DFT results

reaction CoCp(CO)2(g) + 2/3 Si3H8(g) → CoSi2(s) + 5/2 C2H2(g) + 2 CO(g) + 8/3 H2(g) by rev-vdW-DF2 (remark: this method missed its lab check, putting depositions too far uphill) => electronic reaction energy 5.11 eV, reaction free energy with each gas at 1 bar (200 °C) 1.19 eV, reaction free energy with each gas at 1 bar (300 °C) 0.47 eV, reaction free energy with each gas at 1 bar (400 °C) -0.26 eV
reaction RuOF4(g) + 2 CH3CH2OH(g) → Ru(s) + 2 CH3CHO(g) + 1/2 O2(g) + 4 HF(g) by RPBE//rev-vdW-DF2 (remark: this method missed its lab check, putting depositions too far uphill) => electronic reaction energy -0.68 eV, reaction free energy with each gas at 1 bar (200 °C) -3.35 eV, reaction free energy with each gas at 1 bar (300 °C) -3.85 eV, reaction free energy with each gas at 1 bar (400 °C) -4.35 eV
the reaction TiI4(g) + 4 SiH4(g) → TiSi2(s) + 2 SiI2(g) + 8 H2(g) by RPBE//rev-vdW-DF2 (remark: this method missed its lab check, putting depositions too far uphill) => electronic reaction energy 2.75 eV, reaction free energy with each gas at 1 bar (200 °C) -0.34 eV, reaction free energy with each gas at 1 bar (300 °C) -0.91 eV, reaction free energy with each gas at 1 bar (400 °C) -1.51 eV
reaction 2 RuH2(PF3)4(g) + 3/2 Si2H6(g) → Ru2Si3(s) + 8 PF3(g) + 13/2 H2(g) by RPBE//rev-vdW-DF2 (remark: this method missed its lab check, putting depositions too far uphill) => electronic reaction energy 0.16 eV, reaction free energy with each gas at 1 bar (200 °C) -7.64 eV, reaction free energy with each gas at 1 bar (300 °C) -9.10 eV, reaction free energy with each gas at 1 bar (400 °C) -10.56 eV
reaction 4 PtSi(s) + PtCl2(CO)2(g) → 5/2 Pt2Si(s) + SiO2(s) + 2 C(s) + 1/2 SiCl4(g) by r²SCAN+rVV10//rev-vdW-DF2 (remark: this method missed its lab check, putting depositions too far uphill) => electronic reaction energy -8.56 eV, reaction free energy with each gas at 1 bar (200 °C) -7.54 eV, reaction free energy with each gas at 1 bar (300 °C) -7.35 eV, reaction free energy with each gas at 1 bar (400 °C) -7.15 eV
reaction Co(acac)2(g) + Al(C2H5)3(g) → CoAl(s) + 6 C2H4(g) + 4 CO(g) + 5/2 H2(g), acac: acetylacetonate by rev-vdW-DF2 (remark: this method missed its lab check, putting depositions too far uphill) => electronic reaction energy 8.13 eV, reaction free energy with each gas at 1 bar (200 °C) -0.27 eV, reaction free energy with each gas at 1 bar (300 °C) -1.78 eV, reaction free energy with each gas at 1 bar (400 °C) -3.29 eV
reaction Ni(dmap)2(g) + 2 SiH3Cl(g) → NiSi2(s) + CH3N(CH3)CH2C(CH3)O(g) + CH3CHCH2(g) + CH3NCH2(g) + 2 H2(g) + 2 HCl(g) + H2O(g), dmap: 1-dimethylamino-2-propoxide by RPBE//rev-vdW-DF2 (remark: this method missed its lab check, putting depositions too far uphill) => electronic reaction energy 0.56 eV, reaction free energy with each gas at 1 bar (200 °C) -3.66 eV, reaction free energy with each gas at 1 bar (300 °C) -4.45 eV, reaction free energy with each gas at 1 bar (400 °C) -5.25 eV
the reaction Mo((CH3)3CN)2(N(CH3)2)2(g) + 2 NH3(g) → Mo(s) + 3 HN(CH3)2(g) + 3 CH3NCH2(g) by rev-vdW-DF2 (remark: this method missed its lab check, putting depositions too far uphill) => electronic reaction energy 4.48 eV, reaction free energy with each gas at 1 bar (200 °C) 1.85 eV, reaction free energy with each gas at 1 bar (300 °C) 1.35 eV, reaction free energy with each gas at 1 bar (400 °C) 0.86 eV
reaction Rh(hfac)(CO)2(g) + 4 O3(g) + 1/2 H2(g) → Rh(s) + CF3CHO(g) + CF2O(g) + 2 CO2(g) + 2 CO(g) + 4 O2(g) + HF(g), hfac: hexafluoroacetylacetonate by r²SCAN+rVV10//rev-vdW-DF2 (remark: this method missed its lab check, putting depositions too far uphill) => electronic reaction energy -13.61 eV, reaction free energy with each gas at 1 bar (200 °C) -17.78 eV, reaction free energy with each gas at 1 bar (300 °C) -18.63 eV, reaction free energy with each gas at 1 bar (400 °C) -19.46 eV
reaction 1/2 [IrCl3]2(g) + 3/4 N2H4(g) → Ir(s) + 3/4 N2(g) + 3 HCl(g) by optB88-vdW//rev-vdW-DF2 (remark: this method missed its lab check, putting depositions too far uphill) => electronic reaction energy -1.94 eV, reaction free energy with each gas at 1 bar (200 °C) -3.88 eV, reaction free energy with each gas at 1 bar (300 °C) -4.21 eV, reaction free energy with each gas at 1 bar (400 °C) -4.54 eV
the reaction 4 IrCl(CO)3(g) + 14 SiH3Cl(g) → Ir4Si5(s) + 9 SiCl2(g) + 12 CO(g) + 21 H2(g) by RPBE//rev-vdW-DF2 (remark: this method missed its lab check, putting depositions too far uphill) => electronic reaction energy 11.10 eV, reaction free energy with each gas at 1 bar (200 °C) -4.83 eV, reaction free energy with each gas at 1 bar (300 °C) -7.78 eV, reaction free energy with each gas at 1 bar (400 °C) -10.75 eV
the reaction Mo(C6H6)2(g) + 2 SiHCl3(g) + 2 H2(g) → MoSi2(s) + 2 C6H6(g) + 6 HCl(g) by optB88-vdW//rev-vdW-DF2 (remark: this method missed its lab check, putting depositions too far uphill) => electronic reaction energy 2.02 eV, reaction free energy with each gas at 1 bar (200 °C) -0.04 eV, reaction free energy with each gas at 1 bar (300 °C) -0.46 eV, reaction free energy with each gas at 1 bar (400 °C) -0.88 eV
the reaction CO(g) → 1/2 C(s) + 1/2 CO2(g) by rev-vdW-DF2 (remark: not checked against measurements) => electronic reaction energy -1.27 eV, reaction free energy with each gas at 1 bar (200 °C) -0.76 eV, reaction free energy with each gas at 1 bar (300 °C) -0.67 eV, reaction free energy with each gas at 1 bar (400 °C) -0.58 eV
reaction 2 Co(CH2CHCH2)(CO)3(g) + 9 AlH3(N(CH3)3)(g) → Co2Al9(s) + 9 N(CH3)3(g) + 2 CH3CHCH2(g) + 6 CO(g) + 25/2 H2(g) by rev-vdW-DF2 (remark: this method missed its lab check, putting depositions too far uphill) => electronic reaction energy 0.56 eV, reaction free energy with each gas at 1 bar (200 °C) -11.24 eV, reaction free energy with each gas at 1 bar (300 °C) -13.53 eV, reaction free energy with each gas at 1 bar (400 °C) -15.84 eV
reaction ScCp3(g) + 6 Al(CH3)3(g) → Al3Sc(s) + 3 AlCp(g) + 18 CH3(g) by optB88-vdW//rev-vdW-DF2 (remark: this method missed its lab check, putting depositions too far uphill) => electronic reaction energy 35.80 eV, reaction free energy with each gas at 1 bar (200 °C) 25.19 eV, reaction free energy with each gas at 1 bar (300 °C) 23.32 eV, reaction free energy with each gas at 1 bar (400 °C) 21.48 eV
reaction 9/2 Mo3Si(s) + Mo(PF3)6(g) → 17/4 Mo3P(s) + 7/4 MoP(s) + 9/2 SiF4(g) by RPBE//rev-vdW-DF2 (remark: this method missed its lab check, putting depositions too far uphill) => electronic reaction energy -14.39 eV, reaction free energy with each gas at 1 bar (200 °C) -17.03 eV, reaction free energy with each gas at 1 bar (300 °C) -17.53 eV, reaction free energy with each gas at 1 bar (400 °C) -18.02 eV